Simulation summary

Compound; Symmetry; Case; Functional; Remark; Surface formation energy [J m⁻²]
CaPd2SiP; I4mm; (100) surface, 4.1 Å film; PBEsol; -; 1.21
RuRh2; P-3m1; (11-20) surface, 6.7 Å film; HSE06; doubtful: it includes the strain energy of another functional's geometry; 2.73
CaIr2SiGe; P4/nmm; (100) surface, 6.2 Å film; HSE06; doubtful: it includes the strain energy of another functional's geometry; 1.45
Y4RuCu2Zn; R-3m; (11-20) surface, 7.3 Å film; PBEsol; -; 1.25
PtNiAl3(11-20) surface; P3m1, trigonal; 4.1 Å slab; r²SCAN; -; 1.71
ordered Sn0.4Ge0.6Se0.2Te0.8(11-20) surface; R3m, rhombohedral; 4.3 Å slab; SCAN+rVV10; doubtful: it includes the strain energy of another functional's geometry; 0.34
La2RuCo3(10-10) surface; P63/mmc, hexagonal; 13.3 Å slab; HSE06; doubtful: it includes the strain energy of another functional's geometry; -1.71
Ru2RhCoAl4(11-20) surface; R3m, rhombohedral; 10.4 Å slab; PBEsol; -; 2.52
Ta4IrCo(101) surface; P4/mcc, tetragonal; 7.8 Å slab; PBEsol; -; 2.92
Cs2IrClBr5(100) surface; I4mm, tetragonal; 14.7 Å slab; r²SCAN; -; 0.11
Au3Sn2Bi2; C2/m; (110) surface, 8.1 Å film; PET-MAD-S 1.6 (machine-learned potential); -; 0.49
MnFe2Al3; P4/mmm; (101) surface, 10.8 Å film; rev-vdW-DF2; doubtful: it includes the strain energy of another functional's geometry; 2.47
Ti4N3; R-3m; (11-20) surface, 5.9 Å film; HSE06; doubtful: it includes the strain energy of another functional's geometry; 2.91
Mn2Fe; C2/m; (001) surface, 11.2 Å film; PBEsol; -; 3.58
La3Au2Si4(110) surface; C2/m, monoclinic; 7.9 Å slab; HSE06; doubtful: it includes the strain energy of another functional's geometry; 1.10
RhAsP; P21/c; (001) surface, 8.2 Å film; r2SCAN+rVV10; doubtful: it includes the strain energy of another functional's geometry; 1.49